{"compound": "tetragonal Ba1 La2 O5 Pt1", "space_group": "P4/mbm", "system": "barium vacancy", "method": "r²SCAN with HSE06 band edges", "remark": "further charges may be stable", "unpaired electrons (charge -1)": 1, "unpaired electrons (charge -2)": 0.00}
{"compound": "zincblende SiGe", "system": "complex formed by carbon at the silicon position and phosphorus at the germanium position, long-range-ordered alloy", "method": "HSE06", "remark": "C_Si–P_Ge(+1) can rearrange into a lower defect", "net spin moment (charge +1) [μB]": 0}